hybrid DFT (HSE06) run on (100) monoclinic BaPt2GeBi surface (No. 11), film 19.1 angstroms in thickness (remark: doubtful: it includes the strain energy of another functional's geometry) finished: surface energy σ = 0.65 J/m2
vdW-DF-cx run on (100) tetragonal RuCrTa6 surface (No. 139), film 8.9 angstroms in thickness (remark: doubtful: it includes the strain energy of another functional's geometry) finished: surface energy σ = 3.18 J/m2
DFT (r2SCAN) run on (100) orthorhombic Sr3AsSb surface (No. 59), film 7.1 angstroms in thickness finished: surface energy σ = 0.78 J/m2
r2SCAN+SOC run on Ta10Nb (C2/m), (001) surface, 21.3 Å film (remark: doubtful: it includes the strain energy of another functional's geometry) finished: surface energy σ = 2.86 J/m2